DFT results

According to r²SCAN on HSE06 geometries, Si on C's site next to a vacancy of C in 4H-SiC (P63mc) (4H polytype, charge -1, spin 1/2, on the quasi-cubic site of C and the quasi-cubic site of C, about C1 symmetry, nucleus: C with 4 Si at 1.86 to 1.92 Å, 4.77 Å from the atom with the most spin) (remark: in a test radical the isotropic part was over 25% off the all-electron value) has a carbon-13 contact hyperfine coupling of 15.0 MHz and a ¹³C anisotropic hyperfine parameter b (A∥ = a + 2b) of 3.25 MHz.